Simulation summary

PBEsol run on ZrSi7C8 (Pm) (remark: doubtful) finished: effective mass of electrons = 0.48 m0
PBEsol run on InGa2P3 (P3m1) finished: effective mass of electrons = 0.16 m0
mBJ run on ScInAl2N4 (P2/m) (remark: doubtful) finished: effective mass of electrons = 0.72 m0
LDA run on cubic perovskite CaHfO3, under 3 GPa pressure finished: effective mass of electrons = 0.46 m0
PBE run on ScSn2BiO6 (Imm2), under 2 GPa pressure finished: effective mass of electrons = 0.65 m0
LDA run on cuprite (Cu2O), sheared by +3% between the [001] and [110] axes finished: effective mass of electrons = 0.94 m0; vs measured: unstrained Cu2O (Pn-3m): electron mass 0.99 m_e
PBE run on CSiO4 (F-43m) finished: effective mass of electrons = 0.62 m0
r2SCAN run on rock salt BaSe finished: effective mass of electrons = 0.42 m0
r2SCAN run on CdZn3Se2Te2 (Pm) finished: effective mass of electrons = 0.11 m0
MS2 run on rutile SnO2 (P42/mnm), +3% uniaxial strain parallel to [001] finished: effective mass of electrons = 0.17 m0; vs measured: unstrained SnO2 (P42/mnm): electron mass 0.3 m_e (density-of-states)
GFN1-xTB (tight binding) run on NbW2ReS8 (Pmm2), +1.6% strain along [001], no Poisson relaxation (remark: doubtful: it relaxed to a cell whose proportions differ from the given one's by over 8%) finished: effective mass of electrons = 1.95 m0
LDA run on As2S3 (P-1), -2.25% uniaxial strain along [100] finished: effective mass of electrons = 0.67 m0
PBEsol run on BiSbTe3, freestanding sheet, isotropic in-plane strain of +1% finished: effective mass of electrons = 0.09 m0
PBE run on CaFCl (P4/nmm), -1.5% isotropic strain within the (001) plane finished: effective mass of electrons = 0.72 m0
PBEsol run on YInN2 (P-3m1), under 8 GPa pressure finished: effective mass of electrons = 0.32 m0
PBEsol run on Sc3Al2N5 (Immm), -1% isotropic strain within the (001) plane finished: effective mass of electrons = 0.29 m0
PBE run on WMoO6 (Cmm2), -1.5% uniaxial strain along [001] (remark: doubtful) finished: effective mass of electrons = 0.46 m0
rev-vdW-DF2 run on WMoSeTe3 (P3m1), -0.5% biaxial strain in the (0001) plane finished: effective mass of electrons = 0.48 m0
PBEsol run on YGaN2 (Pmc21) finished: effective mass of electrons = 0.24 m0
PBE run on ScIn3O6 (R3) finished: effective mass of electrons = 0.26 m0
LDA run on Rb2SbNbO6 (Fm-3m) finished: effective mass of electrons = 0.33 m0
GLLB-SC run on Na2HgO2 (I4/mmm) finished: effective mass of electrons = 0.75 m0
LDA run on ScTlS2 (P63/mmc), sheared by +3.6% between the [0001] and [1-100] axes finished: effective mass of electrons = 0.83 m0
GLLB-SC run on Li5PS4Cl2 (Amm2), under biaxial strain of +1% in the (001) plane, other dimensions fixed finished: effective mass of electrons = 1.24 m0